Computed values

At the r2SCAN level, Cu₃Mo₂O₈(OH)₂ [P2₁/c] shows a G of 31.3 GPa, an E of 78.6 GPa, a Poisson's ratio of 0.26, a theoretical density of 4.33 g/cm³, a B of 50.5 GPa and an A^U of 0.43. Experiment gives Cu3Mo2O8(OH)2 (P21/c) a density of 4.26 g/cm³ (lindgrenite).
At the r2SCAN level, FeNiAs4 [P2/m] shows a G of 85.4 GPa, an E of 209 GPa, a Poisson's ratio of 0.23, a theoretical density of 7.29 g/cm³, a B of 122 GPa and an A^U of 1.8. Experimentally, Fe0.5Ni0.5As2 (alloy, loellingite, Pnnm) has a density of 7.28 g/cm³.
According to r2SCAN, HfRhPtGa [I4̄m2] has a G of 64.9 GPa, an E of 176 GPa, a Poisson's ratio of 0.36, a theoretical density of 14.4 g/cm³, a B of 206 GPa and an A^U of 2.7.
According to r2SCAN, Sr₂CaAl₉ [R3̄m] has a G of 35.3 GPa, an E of 88.2 GPa, a Poisson's ratio of 0.25, a theoretical density of 2.95 g/cm³, a B of 58.3 GPa and an A^U of 0.13.
At the r2SCAN level, MgPd₂In [Cmcm] shows a G of 36.4 GPa, an E of 99.2 GPa, a Poisson's ratio of 0.36, a theoretical density of 8.80 g/cm³, a B of 120 GPa and an A^U of 3.6.
At the r2SCAN level, ZrAgAu [Imm2] shows a G of 40.1 GPa, an E of 110 GPa, a Poisson's ratio of 0.37, a theoretical density of 11.7 g/cm³, a B of 133 GPa and an A^U of 5.7.
At the r2SCAN level, Pd₈PtSb₂ [Immm] shows a G of 40.7 GPa, an E of 113 GPa, a Poisson's ratio of 0.39, a theoretical density of 11.8 g/cm³, a B of 163 GPa and an A^U of 1.0.
At the r2SCAN level, ScRh3Si7 [R-3c] shows a G of 105 GPa, an E of 262 GPa, a Poisson's ratio of 0.25, a theoretical density of 5.69 g/cm³, a B of 173 GPa and an A^U of 0.02. Measurements on it find a density of 5.706 g/cm³ (from lattice constants, X-ray diffraction).
According to r2SCAN+U, ScAlCr₂O₆ [R3] has a G of 117 GPa, an E of 299 GPa, a Poisson's ratio of 0.28, a theoretical density of 4.56 g/cm³, a B of 226 GPa and an A^U of 0.09.
According to r2SCAN+U, TiV₂O₆ [C2/m] has a G of 31.5 GPa, an E of 87.4 GPa, a Poisson's ratio of 0.39, a theoretical density of 3.61 g/cm³, a B of 122 GPa and an A^U of 7.5.
According to r2SCAN, LuRu₂Si₂ [I4/mmm] has a G of 84.1 GPa, an E of 217 GPa, a Poisson's ratio of 0.29, a theoretical density of 8.93 g/cm³, a B of 170 GPa and an A^U of 0.24.
According to r2SCAN, Y₂Pt₄GaAl₃ [P4̄m2] has a G of 29.8 GPa, an E of 83.4 GPa, a Poisson's ratio of 0.40, a theoretical density of 10.1 g/cm³, a B of 142 GPa and an A^U of 3.2.
At the r2SCAN level, Zn₂In₂Bi [P4/mbm] shows a G of 9.4 GPa, an E of 26.5 GPa, a Poisson's ratio of 0.41, a theoretical density of 8.11 g/cm³, a B of 48.3 GPa and an A^U of 1.9.
According to r2SCAN, TiV₄W₅ [P4/mmm] has a G of 50.9 GPa, an E of 143 GPa, a Poisson's ratio of 0.40, a theoretical density of 13.2 g/cm³, a B of 242 GPa and an A^U of 0.54.
At the r2SCAN level, LiNiN [Pmc2₁] shows a G of 33.3 GPa, an E of 85.7 GPa, a Poisson's ratio of 0.29, a theoretical density of 3.46 g/cm³, a B of 34.4 GPa and an A^U of 25.
At the r2SCAN+rVV10 level, HgCd₄Se₅ [R3m] shows a G of 14.1 GPa, an E of 38.8 GPa, a Poisson's ratio of 0.38, a theoretical density of 6.08 g/cm³, a B of 53.9 GPa and an A^U of 1.4.